DFT results

Formula, Symmetry, Case, Functional, Result
Ge5Sb2Te8, P-3m1, -, r²SCAN+rVV10, calculated band gap 0.2 eV
MgGa6Al5Nb3O24, Cm, -, HSE06, calculated band gap 2.0 eV
Dy2Ni2Sb, P4/mbm, -, r2SCAN, volume 20 Å³ per atom
Er2Hg3Ga, P3m1, -, r2SCAN, phonon-limited resistivity at 300 K 70 μΩ cm
Ca2FeOsO6, Cmc21, -, r²SCAN+U, largest atomic moment 3.85 μB; magnetisation 0.00 T; lead of parallel spins over the best other order -222.4 meV per magnetic atom
TaIrSi, Pnma, -, r2SCAN, formation energy -0.9 eV per atom
Zn2SiSe4, I-4, (1 1 2) facet, r²SCAN+rVV10, surface energy 0.7 J/m²
CaCu2O2, I4_1/amd, -, HSE06, calculated band gap 2.8 eV